Computed values

[r²SCAN] MgPdCu4 (F-43m): unscreened plasma energy of free electrons = 6.16 eV, plasmonic quality −ε1/ε2 at 633 nm = 0.49, sunlight absorbed by an opaque piece = 29 %, daylight through a 10 nm film = 24 %, mean interband ε2 from 800 to 2500 nm = 43